Computed values

Calculations on LaPdAg (space group #51) with r²SCAN yield an interband contribution to ε_2 at 3 eV of 10 and an interband contribution to ε_2 at 5 eV of 6.2. Calculations on LaPd2P2 (space group #139) with r²SCAN yield an interband contribution to ε_2 at 0.5 eV of 16, an interband contribution to ε_2 at 0.75 eV of 11, an interband contribution to ε_2 at 1 eV of 19, an interband contribution to ε_2 at 1.25 eV of 21, an interband contribution to ε_2 at 1.5 eV of 18 and an interband contribution to ε_2 at 2 eV of 11. Calculations on Pt4Cu5Al (space group #2) with r²SCAN yield an interband contribution to ε_2 at 0.5 eV of 52, an interband contribution to ε_2 at 0.75 eV of 29, an interband contribution to ε_2 at 1 eV of 24, an interband contribution to ε_2 at 1.25 eV of 22, an interband contribution to ε_2 at 1.5 eV of 22 and an interband contribution to ε_2 at 2 eV of 20. Calculations on Sc4Ru2PdGa (space group #166) with r²SCAN yield an interband contribution to ε_2 at 0.5 eV of 127, an interband contribution to ε_2 at 0.75 eV of 69, an interband contribution to ε_2 at 1 eV of 39, an interband contribution to ε_2 at 1.25 eV of 20, an interband contribution to ε_2 at 1.5 eV of 14 and an interband contribution to ε_2 at 2 eV of 11. With r2SCAN+rVV10, we obtain for Ga3Bi2 (space group #167) an interband contribution to ε_2 at 3 eV of 17 and an interband contribution to ε_2 at 5 eV of 4.3. Calculations on Sc2C (space group #227) with r²SCAN yield an interband contribution to ε_2 at 0.5 eV of 24, an interband contribution to ε_2 at 0.75 eV of 16, an interband contribution to ε_2 at 1 eV of 18, an interband contribution to ε_2 at 1.25 eV of 10, an interband contribution to ε_2 at 1.5 eV of 9.8 and an interband contribution to ε_2 at 2 eV of 18. With r²SCAN, we obtain for Y3Pt4Al2 (space group #12) an interband contribution to ε_2 at 3 eV of 9.0 and an interband contribution to ε_2 at 5 eV of 7.5. Calculations on Nb3Ir2In3 (space group P-62m) with r²SCAN yield an interband contribution to ε_2 at 3 eV of 19 and an interband contribution to ε_2 at 5 eV of 14. Calculations on YZr2NiCu2Al3 (space group Amm2) with r²SCAN yield an interband contribution to ε_2 at 3 eV of 12 and an interband contribution to ε_2 at 5 eV of 8.9. With r²SCAN, we obtain for La2Cu2Ag (space group #65) an interband contribution to ε_2 at 3 eV of 8.4 and an interband contribution to ε_2 at 5 eV of 5.5. With r²SCAN, we obtain for Ca2Sc3S6 (space group #12) an interband contribution to ε_2 at 0.5 eV of 0.29, an interband contribution to ε_2 at 0.75 eV of 0.07, an interband contribution to ε_2 at 1 eV of 0.02, an interband contribution to ε_2 at 1.25 eV of 0.08, an interband contribution to ε_2 at 1.5 eV of 0.14 and an interband contribution to ε_2 at 2 eV of 0.23. Calculations on MgCu4Al8 (space group I4/mmm) with r²SCAN yield an interband contribution to ε_2 at 0.5 eV of 108, an interband contribution to ε_2 at 0.75 eV of 109, an interband contribution to ε_2 at 1 eV of 86, an interband contribution to ε_2 at 1.25 eV of 70, an interband contribution to ε_2 at 1.5 eV of 47 and an interband contribution to ε_2 at 2 eV of 43. Calculations on YMgSn (space group #139) with r²SCAN yield an interband contribution to ε_2 at 3 eV of 14 and an interband contribution to ε_2 at 5 eV of 7.4. Calculations on K3Au2 (space group Immm) with r²SCAN yield an interband contribution to ε_2 at 3 eV of 5.8 and an interband contribution to ε_2 at 5 eV of 3.4. With r²SCAN, we obtain for Zr3Ir2AuAl3 (space group P-62m) an interband contribution to ε_2 at 0.5 eV of 8.5, an interband contribution to ε_2 at 0.75 eV of 16, an interband contribution to ε_2 at 1 eV of 32, an interband contribution to ε_2 at 1.25 eV of 28, an interband contribution to ε_2 at 1.5 eV of 40 and an interband contribution to ε_2 at 2 eV of 26. With r²SCAN, we obtain for LiZr3Ir4 (space group #139) an interband contribution to ε_2 at 3 eV of 15 and an interband contribution to ε_2 at 5 eV of 15.